lithium thallium aluminum selenide Li2TlAlSe4 in I-4, neutral thallium vacancy defect, supercell of 40 atoms by WC → net spin moment of the cell 1 μB, largest spin moment on one atom 0.176 μB
calcium lead titanium oxide CaPbTi2O6 in Amm2, neutral titanium on the calcium site, supercell of 40 atoms by DFT (PBEsol) (remark: doubtful: the moment doesn't fit the electron count, so bands are partly filled on this k-mesh) → net spin moment of the cell 1.333 μB, largest spin moment on one atom 0.729 μB
SrSeO3 in Pnma, iron dopant on a selenium site, on 1 of 8 sublattice sites by r2SCAN meta-GGA → net spin moment of the cell 4 μB, largest spin moment on one atom 2.899 μB
lead manganese bromide PbMn2Br6, iodine dopant on a bromine site (next to 3 Mn) in a sheet, on 1 of 18 sublattice sites by BEEF-vdW → net spin moment of the cell 30 μB, largest spin moment on one atom 4.465 μB
ilmenite CdSnO3 in R-3, silver dopant on a tin site, 12.5% Ag substitution by DFT (PBEsol) → net spin moment of the cell 1 μB, largest spin moment on one atom 0.335 μB
BaMnS2O8 in R-3, neutral oxygen vacancy defect (3-fold site), supercell of 36 atoms by DFT (PBEsol) → net spin moment of the cell 15 μB, largest spin moment on one atom 4.306 μB
ZnSiO3 ilmenite, iridium dopant on a silicon site, on 1 of 8 sublattice sites by LAK → net spin moment of the cell 1 μB, largest spin moment on one atom 0.654 μB
KNaPb2Br6 in R3, neutral Na-on-Pb antisite (site 1 of 2), 30-atom cell by HSE06 hybrid DFT (remark: doubtful) → net spin moment of the cell 0.000 μB, largest spin moment on one atom 0.000 μB
Te4O9 in R-3, niobium dopant on a tellurium site (6-fold site), on 1 of 8 sublattice sites by HLE17 → net spin moment of the cell 0.980 μB, largest spin moment on one atom 0.071 μB
CdC4N2H4Cl2 in C2/m, tellurium dopant on a chlorine site, on 1 of 4 sublattice sites by DFT (PBEsol) → net spin moment of the cell 1 μB, largest spin moment on one atom 0.486 μB
CuWO3F2 in P2_1/m, iron dopant on a copper site, on 1 of 4 sublattice sites by r2SCAN+rVV10 → net spin moment of the cell 7 μB, largest spin moment on one atom 3.998 μB
Sn3S2Se4 in P-3m1, P substituting for S, 1 in 8 by r2SCAN+D3(BJ) → net spin moment of the cell 1 μB, largest spin moment on one atom 0.275 μB
rock-salt BaO in Fm-3m, Ce substituting for Ba, 25% Ce by r2SCAN meta-GGA (remark: doubtful: the moment doesn't fit the electron count, so bands are partly filled on this k-mesh) → net spin moment of the cell 1.645 μB, largest spin moment on one atom 0.994 μB
MgCrGaS4 in Imma, neutral Ga-on-Cr antisite, 28-atom cell by TASK → net spin moment of the cell 9 μB, largest spin moment on one atom 3.027 μB
Mg3Cd3S5Te in Cm, P substituting for S (site 3 of 5), 1 in 15 by r2SCAN+D3(BJ)-ATM (remark: doubtful) → net spin moment of the cell 0.000 μB, largest spin moment on one atom 0.177 μB
magnesium palladium fluoride MgPdF6 in R-3, sodium dopant on a magnesium site, on 1 of 4 sublattice sites by DFT (PBEsol) → net spin moment of the cell 1 μB, largest spin moment on one atom 0.124 μB
beryllium phosphide BeP2 in C2/c, aluminum dopant on a phosphorus site (site 1 of 5), on 1 of 16 sublattice sites by r2SCAN+rVV10 → net spin moment of the cell 0.071 μB, largest spin moment on one atom 0.010 μB
calcium scandium cobalt oxide Ca3ScCoO6 in R-3c, zinc dopant on a cobalt site, on 1 of 4 sublattice sites by r2SCAN meta-GGA → net spin moment of the cell 1 μB, largest spin moment on one atom 0.275 μB
In2Si2O7 in C2/m, tungsten dopant on a silicon site, on 1 of 6 sublattice sites by mTASK → net spin moment of the cell 2 μB, largest spin moment on one atom 1.529 μB
CsCoC4O4 in I-4, nitrogen dopant on an oxygen site, on 1 of 16 sublattice sites by r2SCAN+rVV10 → net spin moment of the cell 1 μB, largest spin moment on one atom 0.743 μB
sodium manganese tin selenide Na2MnSnSe4 in I-4, chromium dopant on a manganese site, on 1 of 4 sublattice sites by r2SCAN meta-GGA → net spin moment of the cell 1 μB, largest spin moment on one atom 4.455 μB
NbSe2IBr in P-1, sulfur dopant on an iodine site, on 1 of 6 sublattice sites by r2SCAN+D3(BJ)-ATM → net spin moment of the cell 1 μB, largest spin moment on one atom 0.498 μB
Y2OS2 in P2_1/c, bromine dopant on a sulfur site (5-fold site), on 1 of 16 sublattice sites by r2SCAN+D3(BJ)-ATM → net spin moment of the cell 0.922 μB, largest spin moment on one atom 0.053 μB
Cd6ZnS4Se3 in R3m, antimony dopant on a sulfur site (site 3 of 4), on 1 of 12 sublattice sites by DFT (PBEsol) (remark: doubtful: it relaxed to a cell whose proportions differ from the given one's by over 8%) → net spin moment of the cell 0.750 μB, largest spin moment on one atom 0.199 μB